DFT results

| compound | symmetry | system | theory | remark | result |
|---|---|---|---|---|---|
| Cu₁₀ZrSc | Pmmm | neutral interstitial boron, cell size N_atoms = 24 | r2SCAN meta-GGA | - | DOS near EF (about ±0.4 eV) 0.523 states/eV per atom |
| AlRuCrHf | F4̄3m | (110) face, 11.0 Å thick film | mBEEF | - | electron work function 4.45 eV |
| Al₃GaAu₄Sr₂ | P4̄m2 | neutral antisite gallium on the aluminum sublattice (4-fold site), 30-atom cell, μi = μi(pure element) | rMS-RPBEl | doubtful: it includes the strain energy of another functional's geometry | energy of formation 0.09 eV |
| Co₃FeMg₂ | R3̄m | gallium atom occupying a cobalt lattice site, 1/12 substitution | HSE06 hybrid DFT | - | DOS near EF (about ±0.4 eV) 0.272 states/eV per atom; DOS spin polarization near EF -1.20 %; largest atomic spin magnetic moment 3.358 μ_B |
| SnTa₂ | I4/mmm | (101) face, 9.8 Å thick film | TM | - | electron work function 3.44 eV |
| In₃CuIr₂Mg₃ | P6̄2m | cadmium atom occupying a magnesium lattice site, 1/9 substitution | r2SCAN meta-GGA | - | substitutional energy 0.74 eV |
| Cu₈Pt₂Rh | C2/m | - | DFT (PBEsol) | - | DOS near EF (about ±0.4 eV) 0.566 states/eV per atom |
| Pt₉Zr₂Y | P4/mmm | neutral platinum vacancy defect (site 1 of 4), cell size N_atoms = 24 | DFT (PBEsol) | - | DOS near EF (about ±0.4 eV) 0.362 states/eV per atom |
| AuCo₂Si₄ | R3̄m | silver atom occupying a gold lattice site, 1/4 substitution | rev-vdW-DF2 | doubtful: it includes the strain energy of another functional's geometry | substitutional energy 0.60 eV |
| NbCs₂I₆ | Fm3̄m | - | r2SCAN meta-GGA | - | unit-cell parameter a 11.65 angstrom; ρ 4.699 g/cc; mean nearest-neighbor separation 3.101 angstrom; average distance d_avg from Cs to the 12 nearest atoms 4.122 angstrom |
| VPO₅ | P4/nmm | - | r2SCAN meta-GGA | - | theoretical Eg 1.87 eV |
| CaO2 | - | (001) film, about 14 Å thick, with Mg for the outermost Ca | HISS | - | theoretical direct band gap 5.211 eV |